Neutral antisite iron on the aluminum sublattice (Fe_Al) in intermetallic Fe4CoAl (P4/mmm) (24-atom host supercell) was studied in optPBE-vdW, where its N(E) within ~0.4 eV of EF equals 0.877 states/eV per atom, its spin polarisation in the vicinity of the Fermi level equals -33.33 %, its total spin magnetic moment of the cell equals 45.77 μ_B and its max. atomic spin moment ms equals 2.610 μ_B. Within HSE06, the neutral palladium self-interstitial (Pd_i) in intermetallic La5Pd2Ga (Fmmm) (pure-element reservoirs, 32-atom supercell) (remark: doubtful: it includes the strain energy of another functional's geometry) is found to have an E_form of -1.1 eV. Within HSE06, the neutral titanium vacancy (V_Ti) in Ti6NO (R-3) (pure-element reservoirs, 32-atom supercell) (remark: doubtful: it includes the strain energy of another functional's geometry) is found to have an E_form of 3.5 eV. A barium atom occupying a strontium lattice site (Ba_Sr) in strontium gallium telluride (SrGa2Te4) (Cccm) (substituted fraction x = 1/4) was studied in SevenNet-l3i5 (machine-learned potential), where its substitution energy E_sub equals -0.3 eV.